First-principles data

Formula & Space group & Functional & Remark & ω$_{max}$(Γ) [1/cm] \\
\hline
Na$_{2}$H$_{4}$ScO$_{4}$Cl & P4/nmm, No. 129 & GGA-PBEsol & without LO-TO splitting & 3497 \\